| compound | symmetry | case | theory | remark | surface energy per unit area [J m-2] | experimental value |
|---|---|---|---|---|---|---|
| BaRh2B2H (001) surface | I4/mmm, tetragonal | alternative termination | r2SCAN meta-GGA | perhaps lowered by a distortion | 0.5 | - |
| Cs-Pt compound CsPt | Pm-3m, cubic | (100) surface | DFT (PBE) | perhaps lowered by a distortion | 0.2 | - |
| α-Al (100) surface | - | - | DFT (PBE) | - | 0.9 | Al (Fm-3m): mean surface energy 1.08 J/m² (polycrystal) |
| Th-Ni compound ThNi2 | P6/mmm, hexagonal | (10-11) surface, spin polarisation off | r2SCAN+rVV10 | - | 1.5 | - |